SrPd3Cu2 (P6/mmm) / r2SCAN meta-GGA / unscreened plasma energy of free electrons 4.05 eV / least unscreened plasma energy over polarisations 3.75 eV / lowest plasmon 7.16 eV / plasmonic quality −ε1/ε2 at 633 nm 0.23 / sunlight absorbed by an opaque piece 42 % / daylight through a 10 nm film 24 %
MoBrCl3 (P-1, No. 2) / r2SCAN+U+rVV10 / volume 25.8 Å³ per atom
NaTlBr2 (R-3m, No. 166) / r2SCAN + SOC / r2SCAN gap with the coupling 2.90 eV
YbZnGaAl2 (I4mm, No. 107) / r2SCAN meta-GGA / mean Bader charge (Yb) 1.39 e / mean Bader charge (Zn) -1.58 e / mean Bader charge (Ga) -1.82 e / mean Bader charge (Al) 1.01 e
TiTaNi4 (P4/mmm, No. 123) / r2SCAN meta-GGA / resistivity times mean free path along worst axis 32.9 ×10⁻¹⁶ Ω m²
Sr2Ir2Ga2B (C2/m, No. 12) / r2SCAN meta-GGA / reflectance (450 nm) 43 % / reflectance (550 nm) 41 % / reflectance (633 nm) 42 % / reflectance (650 nm) 42 %
Ca3Pd4In2 (C2/m) / r2SCAN meta-GGA / shear modulus 22.1 GPa / Young's modulus 59.4 GPa / Poisson ratio 0.34 / density 6.32 g/cm³ / hydrostatic bulk modulus 58.1 GPa / universal anisotropy index 0.51
Pd8AlTe2 (C2/m, No. 12) / r2SCAN meta-GGA / interband ε2 (0.5 eV) 80 / interband ε2 (0.75 eV) 44 / interband ε2 (1 eV) 35 / interband ε2 (1.25 eV) 30 / interband ε2 (1.5 eV) 22 / interband ε2 (2 eV) 17